[HSE] Ag2WTe4 [I-42m]: calculated band gap = 0.98 eV
[r²SCAN] cubic MoSBr [F-43m]: calculated band gap = 1.09 eV
[GW (G0W0 from r²SCAN)] IrPS [P213], start: r²SCAN: calculated band gap = 2.48 eV
[DD-r²SCANH] Na2C2 [Pa-3]: calculated band gap = 6.95 eV
[r²SCAN] LuVO3 perovskite: calculated band gap = 0.32 eV
[HSEsol] Cs2PdBr2Cl3 [Immm]: calculated band gap = 0.69 eV
[HSE] rhombohedral CaMg4GeSb2 [R-3m]: calculated band gap = 0.95 eV
[GGA-PBE] hexagonal CsNbI3 [P63/mmc]: calculated band gap = 0.76 eV